First-principles data

According to HSE06 on r2SCAN geometries, an O atom (bonded to 2 In and 1 Ga; 3.47 Å from the defect) at an O vacancy (charge +2; the missing O was bonded to 2 In and 2 Zn; nearest metals In at 2.4 Å, Zn at 2.5 Å, Zn at 2.5 Å, In at 2.7 Å and Zn at 3.0 Å) in amorphous In-Ga-Zn oxide (In:Ga:Zn = 5:1:3) (remark: such values missed their lab check; a learned potential made the glass) has a ¹⁷O NMR quadrupolar coupling parameter C_Q of 5.78 MHz. According to r2SCAN, the Ag-on-Ru substitutional defect at a CsCl-type RuAl Σ5 (310)[001] symmetric tilt CSL boundary (boundary loaded with 1.18 solute atoms per nm²) (remark: the solute's site lies off the boundary plane) has a closest Ag-Al approach of 2.40 Å, a closest Ag-Ru approach of 2.68 Å, an Ag solute Bader net charge of -0.56 e and an extra boundary-normal displacement of the grains compared with the clean boundary (positive = expansion) of 0.04 Å. According to HSE06, the Al-vacancy pair (AlZn–VZn) in wurtzite ZnO (space group P6₃mc) (charge 0, spin 1/2, about C1 symmetry, nucleus: O with 4 Zn at 1.96 to 1.99 Å, 3.0 Å from the atom with the most spin) has a smallest-magnitude principal value of the ¹⁷O hyperfine tensor of 1.33 MHz, a ¹⁷O HFC principal value Aii (second largest in magnitude) of 1.38 MHz, a ¹⁷O HFC principal value Aii (greatest in magnitude) of -16.0 MHz and a core contribution to the ¹⁷O Fermi contact term of 4.80 MHz. According to HSE06+rVV10 on r2SCAN+rVV10 geometries, isolated Mg atom on defective free-standing ML 1H-MoTe₂ (one V_Te, upper Te sublayer) (remark: the same calculation in r2SCAN+rVV10 missed its lab check) has an Eb at the lowest-energy site, relative to the free atom (positive = bound) of 2.68 eV, a transition-state energy relative to the isolated atom, for passage through the sheet of 0.66 eV, a ΔE at the most stable site, relative to an adatom on the defect-free sheet of -2.30 eV and a transition-state energy of through-layer migration, adatom on the pristine layer as reference of 1.04 eV. According to optB88-vdW//rev-vdW-DF2, the reaction SiF* + H* → HF* + Si* on Si/Ti-terminated C54-TiSi2(131) (axes a < b < c) (remark: the same calculation in rev-vdW-DF2 missed its lab check; only an estimate, as no saddle converged) has a transition-state energy relative to the separately adsorbed reactants of 0.64 eV. At the HSE06 level, interstitial H inside the layer in free-standing monolayer 2H-WS2 (remark: the same atoms are lower as another defect; such values missed their lab check) shows a transition level ε(+/0) measured from the VBM of 1.58 eV, a donor ionization energy (+/0) of 0.78 eV and a CTL (+1/0) w.r.t. vacuum of -4.53 eV. According to r2SCAN, Cu diffusion by exchange with a vacancy in NiAl (space group Pm3̄m) (substituting for Al, as a complex with a vacant Al site) (remark: not checked against measurements; activation energies built on it missed their lab check) has an activation energy for migration in three dimensions of 2.43 eV and a highest saddle-point energy for solute jumps, relative to the most stable solute–vacancy pair of 2.43 eV. At the B3LYP-D4/C-PCM level, the aqueous cleavage of the Si-O bond of Si-OH at a corner of the cage Si4O6, whose other corners bear H (a cluster model of SiO2) by HF with H3O⁺ (with 3 extra water molecules treated explicitly, 1 mol L⁻¹ preassembled etchant, via an associative pathway) (remark: this method missed its lab check) shows a G(top) − G(bottom) at 25 °C for the two points that set the ωB97M-V barrier of 43.8 kJ mol⁻¹. According to rev-vdW-DF2, the reaction MoONCl3* → MoOCl3* + N* on Mo/N-terminated β-Mo2N(001) (remark: the saddle has no imaginary mode on a rigid slab; the program warned about an electronic state) has a dTS(Mo-N), breaking bond of 2.80 Å, a q_Bader(ads) at the TS of -2.50 e and a zero-point energy contribution to the forward activation barrier of -0.01 eV. According to r2SCAN+rVV10 with HSE06 band edges, Ni replacing W (NiW) in 2H-WSe₂ (remark: such peaks were too low in GaN; this method missed its lab check on levels) has a peak photon energy emitted if electron capture by the 0 charge state is radiative of 0.75 eV. At the PBEsol on HSE06 geometries level, Si on Al's site in wurtzite AlN (space group P63mc) (charge 0, spin 1/2, about Cs symmetry, nucleus: Si with 4 N at 1.80 to 1.89 Å, part of the defect and with the most spin) (remark: this charge is never the stable one; the isotropic part lacks core polarization) shows an A_iso(²⁹Si) of -111 MHz and an anisotropic ²⁹Si hyperfine constant b (A∥ = a + 2b) of -14.8 MHz. At the LDA level, charge-compensated Bi-doped tetragonal ZrO₂ (P42/nmc) with Bi on 12.5% of cation sites and vacancies on 3.12% of O sites (relaxed lattice parameters and positions (zero stress), one Zr₂₈Bi₄O₆₂ SQS, no configurational averaging) (remark: not checked against measurements; the tetragonal cell is distorted, and is tetragonal only on average) shows an average high-frequency dielectric constant ε∞ of 5.80. At the ωB97M-V with measured sublimation enthalpies and rev-vdW-DF2's formation energy of the solid level, the reaction ScCp3(g) + 63/5 Al(CH3)2Cl(g) → Al3Sc(s) + 33/10 AlCp(g) + 63/10 Al(CH3)Cl2(g) + 3/2 H2(g) + 87/5 CH3(g) (remark: this method missed its lab check) shows a ΔH(298 K) of reaction of 36.04 eV. At the harmonic transition-state theory on RPBE//rev-vdW-DF2 level, cyclo[C(C(C)(CH))CCC(CH₃)(O)CHCH]_ad + O_ad → cyclo[C(C(C)₂)CCC(CH₃)(O)CHCH]_ad + OH_ad on the (101̄1) surface of Ru shows a base-10 logarithm of the per-site forward rate constant in s⁻¹ at 200 °C and unit coverages of -5.9, a base-10 logarithm of the per-site forward rate constant in s⁻¹ at 300 °C and unit coverages of -2.5, a base-10 logarithm of the per-site forward rate constant in s⁻¹ at 400 °C and unit coverages of -0.2 and a 300 °C reverse rate constant per site at unit coverages, log10(k/s⁻¹) of 4.6. According to ωB97X-D3(BJ), gaseous GaClBr⁺ (singlet, cation of: bromochlorogallium) has a zero point energy (ZPE) of 0.069 eV. According to r2SCAN + Boltzmann transport with a constant mean free path, NaPd₃Si₂ (space group Imm2) (structure optimized with r2SCAN, axes chosen so that b > a > c) (remark: this method missed its lab check) has an apparent carrier density 1/(e·abs(⟨RH⟩)) at 295 K of 1.12 ×10²² cm⁻³ and a Hall mobility per nm of mean free path at 295 K of 1.94 cm² V⁻¹ s⁻¹. At the transition-state theory on rev-vdW-DF2//r2SCAN+rVV10 level, the reaction Ru(tmm)(CO)3 → Ru(tmm)(CO)2* + CO (Ru(tmm)(CO)3 = tricarbonyl(trimethylenemethane)ruthenium) at a full inhibitor layer of 2,2,6,6-tetramethyl-3,5-heptanedione (enol) (bound by Hthd + OH* → C11H19O2* + H2O; 1.4 per nm²) on amorphous SiO2 with 4.1 OH per nm² (1.45 nm² cell, gas at 10 Pa) (remark: not checked against measurements; an unconfirmed saddle; one patch of a glass that a learned potential made; the reference layer relaxed to a lower form; the slab has a lower form; with estimated vibrations) shows an Ea(from adsorbed state, 250 °C) in the Arrhenius rate law of 2.35 eV, a log10(k/s⁻¹) from the adsorbed state at 250 °C of -10.7, a decadic logarithm of the reverse reaction rate constant, k in s⁻¹, at 250 °C of 8.4 and a log10 of the reactive sticking coefficient at 250 °C of -24.6. At the HSE06 + Boltzmann transport with a constant mean free path level, LaRu3Si2 (space group P6/mmm) (r2SCAN structure) (remark: the same calculation in r2SCAN missed its lab check; the mean Hall coefficient's sign depends on the scattering that is assumed; so anisotropic that a polycrystal's value can lie far from the mean) shows an apparent carrier density 1/(e·abs(⟨RH⟩)) at 295 K of 1.49 ×10²² cm⁻³ and a Hall mobility per nm of mean free path at 295 K of 1.12 cm² V⁻¹ s⁻¹. At the r2SCAN+rVV10 level, C2H4 adsorbed on bare Ta(110) (coverage 0.81 per nm², reacted: split into C2H2 (on Ta) and 2 × H (on Ta), 2 C-H bonds opened) (remark: this method missed its lab check; other products may be lower) shows a reactive adsorption energy relative to the gas-phase molecule (negative = exothermic) of -4.65 eV. At the HSE06 level, a gallium–nitrogen divacancy (VGa–VN) in alpha-GaN (charge +3, spin 3/2, about Cs symmetry, nucleus: N with 3 Ga at 1.93 to 1.94 Å, with the most spin, mean of 3 alike) (remark: a state with opposed spins is lower; the ground state is unsure) shows a local p-channel spin population (PAW-sphere projection) of 0.547 electrons. According to HISS + transition-state theory with a kT/h prefactor, an O vacancy near the interface of a-Al₂O₃ on In₂O₃(001) in the bixbyite (Ia-3) structure (2.4 Å into the bixbyite In2O3 from interface 1, total charge +1, reaction: H in the O vacancy → the vacancy + H on a nearby anion) (remark: one path at one site in one model; the products have a lower arrangement; not checked against measurements) has a log10 kr (s⁻¹, ZPE-corrected, T = 125 °C) of 3.6 and a log10 kr (s⁻¹, ZPE-corrected, T = 400 °C) of 7.6. According to r2SCAN, Be-Hf co-doped h-BN-like AlN (16.7% Be, 16.7% Hf of cation sites), constrained to be planar (relaxed lattice parameters and positions (zero stress), one Al₃₂Be₈Hf₈N₄₈ SQS, no configurational averaging) (remark: not checked against measurements) has an energy difference from the wurtzite phase, E − E_wurtzite of 169.6 meV per formula unit. At the r2SCAN level, an In atom (bonded to 6 O; 3.24 Å from the defect) at interstitial H (charge -1; as H on metal; nearest metals In at 1.9 Å, In at 2.0 Å, Ga at 2.8 Å, Ga at 3.0 Å and In at 3.1 Å) in amorphous InGaZnO_x (In/Ga/Zn molar ratio 10/1/1) (remark: such values missed their lab check, which had only other elements; a learned potential made the glass; usually not the lowest form at this charge; the sign means little, as η is near 1) shows a ¹¹⁵In NQCC (C_Q) of 195 MHz and a quadrupolar asymmetry parameter ηQ of 0.97. According to ωB97M-V without VV10//ωB97X-D3(BJ), gaseous MoCp2(NH2)2 (name: diamidobis(cyclopentadienyl)molybdenum) has a dipole moment μ of 2.63 D.